Simulation summary

We ran ωB97M-V//r2SCAN+rVV10 on RuO4 adsorbed on a full inhibitor layer of HCOOH (bound by HCOOH + OH* → CHO2* + H2O; 1.4 per nm²), less one molecule per cell, on methylated amorphous SiO2 with 2.8 Si-CH3/nm² and 1.4 OH/nm² (model of SiOCH) (1.45 nm² cell) (remark: not checked against measurements; one patch of a glass that a learned potential made; the slab may have a lower form) and found that its molecular adsorption energy (negative if bound) is -0.56 eV.